{"compound": "amorphous Ga-Zn oxide (Ga:Zn = 1:2)", "system": "O atom (neighbours Ga at 1.81 Å (which has 4 O), Zn at 1.91 Å (3 O), Zn at 1.93 Å (4 O); 3.91 Å from the defect) at an O vacancy holding one H (charge 0; as H on metal; the missing O was bonded to 1 Ga and 3 Zn; nearest metals Ga at 2.0 Å, Zn at 2.0 Å, Zn at 2.3 Å, Zn at 2.4 Å and Ga at 3.6 Å)", "method": "r2SCAN", "remark": "not checked against measurements; a learned potential made the glass; this form is never the stable one in HSE06", "¹⁷O a_iso [MHz]": -35.6, "principal value of A(¹⁷O) with the smallest magnitude [MHz]": -28.2, "¹⁷O hyperfine coupling Ayy (intermediate-magnitude principal value) [MHz]": -28.5, "largest-magnitude principal value of the ¹⁷O hyperfine tensor [MHz]": -50.2}
{"compound": "amorphous InGaO_x (In/Ga = 1/5)", "system": "O atom (neighbours Ga at 1.86 Å (which has 5 O), In at 2.06 Å (6 O), In at 2.06 Å (3 O); 3.83 Å from the defect) at an O vacancy (charge +1; the missing O was bonded to 1 In and 2 Ga; nearest metals In at 2.1 Å, Ga at 2.2 Å, Ga at 2.4 Å, Ga at 2.8 Å and Ga at 2.8 Å)", "method": "LAK on r2SCAN geometries", "remark": "not checked against measurements; a learned potential made the glass; this form is never the stable one in HSE06", "¹⁷O a_iso [MHz]": -73.1, "principal value of A(¹⁷O) with the smallest magnitude [MHz]": -61.7, "¹⁷O hyperfine coupling Ayy (intermediate-magnitude principal value) [MHz]": -61.9, "largest-magnitude principal value of the ¹⁷O hyperfine tensor [MHz]": -95.6}
{"compound": "amorphous InGaO_x (In/Ga = 1/1)", "system": "O atom (neighbours Ga at 1.87 Å (which has 4 O), Ga at 1.97 Å (4 O), In at 2.29 Å (5 O), In at 2.54 Å (6 O); 3.96 Å from the defect) at an O vacancy holding one H (charge 0; as H on metal; the missing O was bonded to 3 In and 1 Ga; nearest metals Ga at 1.7 Å, In at 2.2 Å, In at 2.7 Å, In at 2.8 Å and Ga at 3.5 Å)", "method": "HSE06 on r2SCAN geometries", "remark": "not checked against measurements; a learned potential made the glass; this form is never the stable one in HSE06", "¹⁷O a_iso [MHz]": -79.0, "principal value of A(¹⁷O) with the smallest magnitude [MHz]": -65.0, "¹⁷O hyperfine coupling Ayy (intermediate-magnitude principal value) [MHz]": -66.0, "largest-magnitude principal value of the ¹⁷O hyperfine tensor [MHz]": -105}
{"compound": "a-InGaZnO4 at a low density of 4.75 g/cm³", "system": "O atom (neighbours Ga at 1.90 Å (which has 3 O), In at 2.21 Å (6 O), In at 2.23 Å (5 O), Zn at 2.35 Å (4 O); 2.82 Å from the defect) at an O vacancy holding one H (charge 0; as H on metal; the missing O was bonded to 2 In, 1 Ga and 1 Zn; nearest metals In at 1.9 Å, In at 2.5 Å, Zn at 2.6 Å, Ga at 2.9 Å and Zn at 3.4 Å)", "method": "LAK on r2SCAN geometries", "remark": "not checked against measurements; a learned potential made the glass; it may ionize in a larger cell; this form is never the stable one in HSE06", "¹⁷O a_iso [MHz]": -99.0, "principal value of A(¹⁷O) with the smallest magnitude [MHz]": -88.0, "¹⁷O hyperfine coupling Ayy (intermediate-magnitude principal value) [MHz]": -89.0, "largest-magnitude principal value of the ¹⁷O hyperfine tensor [MHz]": -121}
{"compound": "amorphous In-Ga-Zn oxide (In:Ga:Zn = 3:1:2)", "system": "O atom (neighbours Ga at 1.83 Å (which has 4 O), In at 2.06 Å (6 O), In at 2.13 Å (4 O); 3.26 Å from the defect) at an O vacancy with one H 2.7 Å away (charge 0; as H on metal; the missing O was bonded to 1 In, 1 Ga and 2 Zn; the metals nearest to the vacant site are Ga at 1.7 Å, In at 2.0 Å, Zn at 2.8 Å, Zn at 3.0 Å and Zn at 3.0 Å)", "method": "r2SCAN", "remark": "not checked against measurements; a learned potential made the glass; it may ionize in a larger cell; this form is never the stable one in HSE06", "¹⁷O a_iso [MHz]": -40.3, "principal value of A(¹⁷O) with the smallest magnitude [MHz]": -32.1, "¹⁷O hyperfine coupling Ayy (intermediate-magnitude principal value) [MHz]": -32.3, "largest-magnitude principal value of the ¹⁷O hyperfine tensor [MHz]": -56.4}
{"compound": "a-In–Ga–Zn–O with cation ratio In:Ga:Zn = 4:1:1", "system": "O atom (neighbours Ga at 1.81 Å (which has 3 O), In at 2.12 Å (6 O), In at 2.25 Å (5 O); 3.59 Å from the defect) at an O vacancy (charge +1; the missing O was bonded to 2 In, 1 Ga and 1 Zn; nearest metals Zn at 1.9 Å, Ga at 2.0 Å, In at 2.5 Å, In at 2.7 Å and Ga at 3.2 Å)", "method": "r2SCAN", "remark": "not checked against measurements; a learned potential made the glass; the structure isn't a minimum in HSE06; this form is never the stable one in HSE06", "¹⁷O a_iso [MHz]": -29.6, "principal value of A(¹⁷O) with the smallest magnitude [MHz]": -14.0, "¹⁷O hyperfine coupling Ayy (intermediate-magnitude principal value) [MHz]": -14.6, "largest-magnitude principal value of the ¹⁷O hyperfine tensor [MHz]": -60.3}
{"compound": "amorphous InZnO_x (In/Zn = 1/5)", "system": "O atom (neighbours Zn at 1.95 Å (which has 4 O), Zn at 1.96 Å (5 O), Zn at 1.99 Å (4 O), In at 2.15 Å (4 O); 3.33 Å from the defect) at an O vacancy holding one H (charge 0; as H on metal; the missing O was bonded to 2 In and 1 Zn; nearest metals Zn at 2.0 Å, In at 2.1 Å, In at 2.6 Å, Zn at 2.8 Å and Zn at 3.0 Å)", "method": "HSE06 on r2SCAN geometries", "remark": "not checked against measurements; a learned potential made the glass; it may ionize in a larger cell; this form is never the stable one in HSE06", "¹⁷O a_iso [MHz]": -28.0, "principal value of A(¹⁷O) with the smallest magnitude [MHz]": -20.6, "¹⁷O hyperfine coupling Ayy (intermediate-magnitude principal value) [MHz]": -20.8, "largest-magnitude principal value of the ¹⁷O hyperfine tensor [MHz]": -42.5}
{"compound": "amorphous Ga2O3", "system": "O atom (neighbours Ga at 1.81 Å (which has 4 O), Ga at 1.87 Å (5 O), Ga at 2.01 Å (5 O); 2.74 Å from the defect) at an O vacancy with one H 2.1 Å away (charge 0; as H on metal; the missing O was bonded to 2 Ga; the metals nearest to the vacant site are Ga at 1.2 Å, Ga at 2.2 Å, Ga at 3.2 Å, Ga at 3.5 Å and Ga at 3.5 Å)", "method": "r2SCAN", "remark": "not checked against measurements; a learned potential made the glass; this form is never the stable one in HSE06", "¹⁷O a_iso [MHz]": -32.3, "principal value of A(¹⁷O) with the smallest magnitude [MHz]": -26.0, "¹⁷O hyperfine coupling Ayy (intermediate-magnitude principal value) [MHz]": -26.6, "largest-magnitude principal value of the ¹⁷O hyperfine tensor [MHz]": -44.3}